When a (001)-oriented Hg3O2Cl2 surface (P21/c) (9.6 Å thick layer) is calculated with HSE06@PBE (remark: doubtful: the cells may differ in a second way, such as a distortion that only some of them made, so their differences needn't come from the stated change), the calculated band-gap energy is 3.17 eV.